r2SCAN+rVV10 run on Ba2CaTe3 (space group P-3m1), (10-10) surface plane, Te (out of BaTe) termination above Ba (out of BaTe) and CaTe finished: calculated band gap energy at the crystal face = 0.80 eV
r²SCAN run on Y2O2(O2) (space group C2/m), (11-1) surface, ending in O over O and Y finished: calculated band gap energy at the crystal face = 3.85 eV
r2SCAN+U run on Mn2Nb2O7 (space group C2/m), (010) surface plane, Mn termination above 2 O finished: calculated band gap energy at the crystal face = 2.64 eV
r²SCAN run on BeGeN2 (space group Pna21), (100) surface plane, BeGeN2 termination above BeGeN2 finished: calculated band gap energy at the crystal face = 1.71 eV
r²SCAN run on La2O2(O2) (space group C2/m), (001) surface, ending in O over La finished: calculated band gap energy at the crystal face = 3.96 eV
r2SCAN+rVV10 run on CsCuS4 (space group P212121), (010) surface plane, S termination above CuS finished: calculated band gap energy at the crystal face = 1.97 eV
r2SCAN+rVV10 run on Na3GeTe3 (space group P21/c), (010) surface plane, Na termination above Te finished: calculated band gap energy at the crystal face = 1.62 eV
r2SCAN+rVV10 run on orthorhombic silicon disulfide (space group Ibam), (100) surface plane, S termination above Si finished: calculated band gap energy at the crystal face = 3.09 eV
r2SCAN+U run on titanium borate (TiBO3) (space group C2/c), (111) surface plane, O termination above TiBO finished: calculated band gap energy at the crystal face = 1.56 eV
r²SCAN run on MgPdF6 (space group R-3), (0001) surface plane, half a layer of Mg termination above 3 F finished: calculated band gap energy at the crystal face = 1.21 eV
r2SCAN+rVV10 run on chromyl fluoride (CrO2F2) (space group P21/c), (100) surface plane, F termination above F and Cr finished: calculated band gap energy at the crystal face = 2.87 eV
r²SCAN run on Cu2GaAlO4 (space group P-3m1), (10-10) surface plane, CuO2 termination above GaAl finished: calculated band gap energy at the crystal face = 1.28 eV
r²SCAN run on double perovskite Ba2YSbO6 (space group Fm-3m), (110) surface, ending in 2 O over Ba2YSbO2 finished: calculated band gap energy at the crystal face = 2.61 eV
r²SCAN run on BaCa6O(PO4)4 (space group R-3m), (01-12) surface plane, half a layer of BaO termination above 2 O finished: calculated band gap energy at the crystal face = 3.09 eV
r2SCAN+rVV10 run on Ba2GeAs2 (space group P21/c), (001) surface, ending in Ge over Ba finished: calculated band gap energy at the crystal face = 0.68 eV
r²SCAN run on LaNbO4 (space group I41/a), (112) surface, ending in O over 2 O finished: calculated band gap energy at the crystal face = 4.33 eV